DFT results

[r2SCAN meta-GGA] hexagonal RbFe2O4 (P6_322): calculated density = 3.65 g/cm^3, cohesion energy = 4.67 eV per atom
[r2SCAN meta-GGA] hexagonal Zr4IrTe3 (P-6m2): calculated density = 8.28 g/cm^3, formation energy ΔE_cp relative to the most competing phases = 118 meV per atom, cohesion energy = 5.49 eV per atom, DOS at the Fermi level = 0.51 per eV per atom
[r2SCAN meta-GGA] CaAlH5 (C2/c): calculated density = 1.70 g/cm^3, formation energy ΔE_cp relative to the most competing phases = 60 meV per atom, cohesion energy = 2.79 eV per atom
[r2SCAN meta-GGA] NaScP2Se6 (R3): calculated density = 3.74 g/cm^3, formation energy ΔE_cp relative to the most competing phases = -58 meV per atom, cohesion energy = 3.55 eV per atom
[r2SCAN meta-GGA] trigonal Li4Mg4Ge3 (P-3m1): calculated density = 2.92 g/cm^3, formation energy ΔE_cp relative to the most competing phases = 12 meV per atom, cohesion energy = 2.62 eV per atom, DOS at the Fermi level = 0.05 per eV per atom
[r2SCAN+D4] 2H-WTe2 (P6_3/mmc): calculated density = 9.10 g/cm^3, formation energy ΔE_cp relative to the most competing phases = 43 meV per atom; vs expt.: WTe2 (orthorhombic, Pmn21): density = 9.43 g/cm³ (298 K)
[r2SCAN+U] rutile CrO2 (P4_2/mnm): calculated density = 4.90 g/cm^3, formation energy ΔE_cp relative to the most competing phases = -26 meV per atom, DOS at the Fermi level = 0.14 per eV per atom; vs expt.: density = 4.8 g/cm³ (powder)
[DFT (PBE)] orthorhombic TbCoBeSi (Cmcm): calculated density = 6.93 g/cm^3, formation energy ΔE_cp relative to the most competing phases = 125 meV per atom, DOS at the Fermi level = 0.45 per eV per atom